Simulation summary

ordered NbS0.5Se1.5 in P-6m2, no. 187 was studied in DFT (LDA), where its electronic density of states near the Fermi level (within about 0.4 eV) equals 0.746 states/eV per atom.
Within OFR2, ZnTiO3 (zinc metatitanate) in Cmc21, no. 36 is found to have a directionally averaged hole effective mass (harmonic mean) of 1.766 m_e.